crystal, space group, method, mean vibrational frequency [cm-1], Debye temperature from the first moment of the phonon density of states [K], max. phononic bandgap width [cm-1], zero-point energy (ZPE) [meV atom⁻¹], cV(298 K) [J g⁻¹ K⁻¹]
potassium hexachloroniobate(IV), "P4/mnc, #128", r²SCAN+rVV10, 148, 284, 10, 27.5, 0.553